Calculated properties

rev-vdW-DF2 run on PhSH adsorbed on bare Cu(111), molecularly adsorbed at 1.14 per nm² finished: shortest bond from adsorbate S to surface Cu = 2.41 Å